Computed values

formula  symmetry  system  theory  remark  result
Ta-Co compound TaCo<sub>2</sub>  Fd-3m, No. 227  Pd at the Ta position, sublattice concentration 1/8  DFT (PBEsol)  -  density of states within about 0.4 eV of the Fermi energy 1.390 states/eV per atom; degree of spin polarisation around E<sub>F</sub> -15.18 %; net magnetic moment of the simulation cell (spin only) 6.907 μB; maximum spin magnetic moment on a single atom 0.469 μB
Ti2ZnN  P63/mmc  As substituting for N, 1 in 8  DFT (PBEsol)  -  density of states within about 0.4 eV of the Fermi energy 0.583 states/eV per atom
NbPt3  P21/m  -  DFT-LDA  -  density of states within about 0.4 eV of the Fermi energy 0.529 states/eV per atom
Cs-Hg compound CsHg  P-1, No. 2  Zn at the Hg position (9-fold site), sublattice concentration 1/16  HSE06 hybrid DFT  -  density of states within about 0.4 eV of the Fermi energy 0.609 states/eV per atom
TiNiGe (titanium nickel germanide)  P31m, No. 157  -  DFT (PBEsol)  -  density of states within about 0.4 eV of the Fermi energy 0.705 states/eV per atom
Ni-Pd-Ag-Bi compound Ni<sub>3</sub>Pd<sub>3</sub>AgBi  Amm2, No. 38  -  WC  -  density of states within about 0.4 eV of the Fermi energy 1.206 states/eV per atom; degree of spin polarisation around E<sub>F</sub> -19.53 %; maximum spin magnetic moment on a single atom 0.241 μB
Fe3Ge  Fm-3m  Ag substituting for Fe (next to 4 Fe and 4 Ge), 16.7% Ag  MS1  -  density of states within about 0.4 eV of the Fermi energy 0.527 states/eV per atom; degree of spin polarisation around E<sub>F</sub> -14.05 %; net magnetic moment of the simulation cell (spin only) 11.07 μB; maximum spin magnetic moment on a single atom 2.614 μB
RhCuSe<sub>4</sub> (rhodium copper selenide)  P2/m, No. 10  Zn at the Cu position, sublattice concentration 1/4  DFT (PBEsol)  -  density of states within about 0.4 eV of the Fermi energy 0.326 states/eV per atom
Sr<sub>2</sub>CuO<sub>3</sub> (strontium copper oxide)  Immm, No. 71  Br at the O position (next to 1 Cu), sublattice concentration 1/15  WC  -  density of states within about 0.4 eV of the Fermi energy 0.175 states/eV per atom
Pd-Au-In compound Pd<sub>2</sub>AuIn  P4/mmm, No. 123  Ni at the Au position, sublattice concentration 1/8  DFT-LDA  -  density of states within about 0.4 eV of the Fermi energy 0.375 states/eV per atom
La-Ir-Ni compound La<sub>2</sub>Ir<sub>2</sub>Ni  C2/m, No. 12  -  optB88-vdW  -  density of states within about 0.4 eV of the Fermi energy 0.669 states/eV per atom
Rh-Pd-Al compound Rh<sub>2</sub>PdAl<sub>3</sub>  P4/mmm, No. 123  Au at the Pd position, sublattice concentration 1/4  HSE06 hybrid DFT  -  density of states within about 0.4 eV of the Fermi energy 0.219 states/eV per atom
Ti-Co-In compound Ti<sub>2</sub>CoIn  P-1, No. 2  Fe at the Co position, sublattice concentration 1/6  BEEF-vdW  doubtful: the average over energy may be far from the value at the Fermi level itself, and can even change the other way  density of states within about 0.4 eV of the Fermi energy 0.909 states/eV per atom
Sr<sub>3</sub>ZrAl<sub>2</sub>O<sub>9</sub> (strontium zirconium aluminum oxide)  P-3m1, No. 164  Sn at the Al position, sublattice concentration 1/4  r2SCAN meta-GGA  -  density of states within about 0.4 eV of the Fermi energy 0.499 states/eV per atom
ZrNb5N6  P-6m2  neutral Zr vacancy, 48-atom cell  r2SCAN+SOC  -  density of states within about 0.4 eV of the Fermi energy 0.237 states/eV per atom
Mo2CuAl3  P63/mmc  -  OFR2  -  density of states within about 0.4 eV of the Fermi energy 0.481 states/eV per atom
ScRhCoSi<sub>2</sub> (scandium rhodium cobalt silicide)  I-4m2, No. 119  -  WC  -  density of states within about 0.4 eV of the Fermi energy 0.512 states/eV per atom
SrAu4In  F-43m  -  r2SCAN meta-GGA  -  density of states within about 0.4 eV of the Fermi energy 0.469 states/eV per atom
MoNbS<sub>2</sub>Se<sub>2</sub>  P3m1, No. 156  -  r2SCAN+D3(BJ)  -  density of states within about 0.4 eV of the Fermi energy 0.385 states/eV per atom
TaHf<sub>2</sub>S<sub>5</sub>Te  P3m1, No. 156  Cl at the S position (site 4 of 5), sublattice concentration 1/20  HSE06+D3(BJ)  -  density of states within about 0.4 eV of the Fermi energy 0.320 states/eV per atom
Co-Pt-Ni-Cu compound CoPt<sub>4</sub>Ni<sub>2</sub>Cu  P4mm, No. 99  Pd at the Ni position (site 2 of 2), 5.56% Pd substitution  r2SCAN meta-GGA  -  density of states within about 0.4 eV of the Fermi energy 0.894 states/eV per atom; degree of spin polarisation around E<sub>F</sub> -50.58 %; net magnetic moment of the simulation cell (spin only) 45.69 μB; maximum spin magnetic moment on a single atom 2.173 μB
Ba2SrAlO  P4/mmm  -  TPSS  -  density of states within about 0.4 eV of the Fermi energy 0.686 states/eV per atom
BaPd5  P6/mmm  Au substituting for Pd (8-fold site), 1 in 30  GAM  -  density of states within about 0.4 eV of the Fermi energy 0.861 states/eV per atom
Mg2Pd4In3  P-3m1  Au substituting for Pd (14-fold site), 1 in 16  HSE03  -  density of states within about 0.4 eV of the Fermi energy 0.293 states/eV per atom